Computed values

G0W0@ωB97X-D3(BJ)//ωB97X-D3(BJ) gives gaseous TiCl(NMe2)2 (name: chlorobis(dimethylamido)titanium) (remark: not checked against measurements) a BE of occupied level 13 (levels counted from the highest, degeneracies grouped) of 15.6 eV, a BE of occupied level 14 (levels counted from the highest, degeneracies grouped) of 16.2 eV, a BE of occupied level 15 (levels counted from the highest, degeneracies grouped) of 20.1 eV, a BE of occupied level 16 (levels counted from the highest, degeneracies grouped) of 23.0 eV, a BE of occupied level 17 (levels counted from the highest, degeneracies grouped) of 23.4 eV and a BE of occupied level 18 (levels counted from the highest, degeneracies grouped) of 27.3 eV.
G0W0@ωB97X-D3(BJ)//ωB97X-D3(BJ) predicts that gaseous TiCp(OH)2 (name: (cyclopentadienyl)dihydroxotitanium) (remark: not checked against measurements) has a BE of occupied level 13 (levels counted from the highest, degeneracies grouped) of 22.8 eV, a BE of occupied level 14 (levels counted from the highest, degeneracies grouped) of 27.2 eV and a BE of occupied level 15 (levels counted from the highest, degeneracies grouped) of 29.5 eV.
G0W0@ωB97X-D3(BJ)//ωB97X-D3(BJ) gives gaseous As(NCO)3 (name: tris(isocyanato)arsine) (remark: not checked against measurements) a BE of occupied level 13 (levels counted from the highest, degeneracies grouped) of 23.1 eV, a BE of occupied level 14 (levels counted from the highest, degeneracies grouped) of 29.3 eV, a BE of occupied level 15 (levels counted from the highest, degeneracies grouped) of 29.9 eV and a BE of occupied level 16 (levels counted from the highest, degeneracies grouped) of 34.6 eV.
G0W0@ωB97X-D3(BJ)//ωB97X-D3(BJ) gives gaseous Ga(EtCp)Me (name: (ethylcyclopentadienyl)(methyl)gallium) (remark: not checked against measurements) a BE of occupied level 13 (levels counted from the highest, degeneracies grouped) of 14.8 eV, a BE of occupied level 14 (levels counted from the highest, degeneracies grouped) of 15.4 eV, a BE of occupied level 15 (levels counted from the highest, degeneracies grouped) of 16.6 eV, a BE of occupied level 16 (levels counted from the highest, degeneracies grouped) of 17.6 eV, a BE of occupied level 17 (levels counted from the highest, degeneracies grouped) of 17.8 eV and a BE of occupied level 18 (levels counted from the highest, degeneracies grouped) of 20.3 eV.
G0W0@ωB97X-D3(BJ)//ωB97X-D3(BJ) gives gaseous Mo(NtBu)Br2 (name: dibromo(tert-butylimido)molybdenum) (remark: not checked against measurements) a BE of occupied level 13 (levels counted from the highest, degeneracies grouped) of 12.3 eV, a BE of occupied level 14 (levels counted from the highest, degeneracies grouped) of 13.1 eV, a BE of occupied level 15 (levels counted from the highest, degeneracies grouped) of 13.5 eV, a BE of occupied level 16 (levels counted from the highest, degeneracies grouped) of 13.8 eV, a BE of occupied level 17 (levels counted from the highest, degeneracies grouped) of 14.6 eV and a BE of occupied level 18 (levels counted from the highest, degeneracies grouped) of 15.9 eV.
G0W0@ωB97X-D3(BJ)//ωB97X-D3(BJ) predicts that gaseous Bi(vinyl)2 (name: divinylbismuth) (remark: not checked against measurements) has a BE of occupied level 13 (levels counted from the highest, degeneracies grouped) of 18.6 eV, a BE of occupied level 14 (levels counted from the highest, degeneracies grouped) of 18.6 eV, a BE of occupied level 15 (levels counted from the highest, degeneracies grouped) of 19.4 eV, a BE of occupied level 16 (levels counted from the highest, degeneracies grouped) of 19.7 eV and a BE of occupied level 17 (levels counted from the highest, degeneracies grouped) of 24.0 eV.
G0W0@ωB97X-D3(BJ)//ωB97X-D3(BJ) gives gaseous GeMe3(CH2tBu) (name: trimethyl(neopentyl)germane) (remark: not checked against measurements) a BE of occupied level 13 (levels counted from the highest, degeneracies grouped) of 21.7 eV, a BE of occupied level 14 (levels counted from the highest, degeneracies grouped) of 22.2 eV, a BE of occupied level 15 (levels counted from the highest, degeneracies grouped) of 22.8 eV and a BE of occupied level 16 (levels counted from the highest, degeneracies grouped) of 25.6 eV.
G0W0@ωB97X-D3(BJ)//ωB97X-D3(BJ) predicts that gaseous WO(OMe) (name: methoxooxotungsten) (remark: not checked against measurements) has a BE of occupied level 13 (levels counted from the highest, degeneracies grouped) of 31.1 eV.
G0W0@ωB97X-D3(BJ)//ωB97X-D3(BJ) predicts that gaseous Ti(SiMe3)(OMe)3 (name: trimethoxo(trimethylsilyl)titanium) (remark: not checked against measurements) has a BE of occupied level 13 (levels counted from the highest, degeneracies grouped) of 21.6 eV, a BE of occupied level 14 (levels counted from the highest, degeneracies grouped) of 21.8 eV, a BE of occupied level 15 (levels counted from the highest, degeneracies grouped) of 22.4 eV and a BE of occupied level 16 (levels counted from the highest, degeneracies grouped) of 30.0 eV.
G0W0@ωB97X-D3(BJ)//ωB97X-D3(BJ) gives gaseous Mo(NMe2) (name: (dimethylamido)molybdenum) (remark: not checked against measurements) a BE of occupied level 13 (levels counted from the highest, degeneracies grouped) of 19.6 eV, a BE of occupied level 14 (levels counted from the highest, degeneracies grouped) of 22.6 eV and a BE of occupied level 15 (levels counted from the highest, degeneracies grouped) of 26.8 eV.
G0W0@ωB97X-D3(BJ)//ωB97X-D3(BJ) gives gaseous HfBr(NMe2) (name: bromo(dimethylamido)hafnium) (remark: not checked against measurements; the spin-orbit correction may lower a closed shell slightly too much) a BE of occupied level 13 (levels counted from the highest, degeneracies grouped) of 23.4 eV and a BE of occupied level 14 (levels counted from the highest, degeneracies grouped) of 27.7 eV.
G0W0@ωB97X-D3(BJ)//ωB97X-D3(BJ) gives gaseous PtOCl2 (name: dichlorooxoplatinum) (remark: not checked against measurements; a ground state's spin is unsure) a BE of occupied level 13 (levels counted from the highest, degeneracies grouped) of 14.0 eV, a BE of occupied level 14 (levels counted from the highest, degeneracies grouped) of 14.0 eV, a BE of occupied level 15 (levels counted from the highest, degeneracies grouped) of 14.4 eV, a BE of occupied level 16 (levels counted from the highest, degeneracies grouped) of 14.5 eV, a BE of occupied level 17 (levels counted from the highest, degeneracies grouped) of 15.3 eV and a BE of occupied level 18 (levels counted from the highest, degeneracies grouped) of 15.6 eV.
G0W0@ωB97X-D3(BJ)//ωB97X-D3(BJ) predicts that gaseous ZrF2(NMe2) (name: (dimethylamido)difluorozirconium) (remark: not checked against measurements) has a BE of occupied level 13 (levels counted from the highest, degeneracies grouped) of 20.4 eV, a BE of occupied level 14 (levels counted from the highest, degeneracies grouped) of 23.4 eV, a BE of occupied level 15 (levels counted from the highest, degeneracies grouped) of 27.7 eV, a BE of occupied level 16 (levels counted from the highest, degeneracies grouped) of 33.7 eV, a BE of occupied level 17 (levels counted from the highest, degeneracies grouped) of 34.8 eV and a BE of occupied level 18 (levels counted from the highest, degeneracies grouped) of 36.6 eV.
G0W0@ωB97X-D3(BJ)//ωB97X-D3(BJ) gives gaseous Ti(C5Me5)H3 (name: trihydrido(pentamethylcyclopentadienyl)titanium) (remark: not checked against measurements) a BE of occupied level 13 (levels counted from the highest, degeneracies grouped) of 20.3 eV, a BE of occupied level 14 (levels counted from the highest, degeneracies grouped) of 23.1 eV, a BE of occupied level 15 (levels counted from the highest, degeneracies grouped) of 24.6 eV and a BE of occupied level 16 (levels counted from the highest, degeneracies grouped) of 27.4 eV.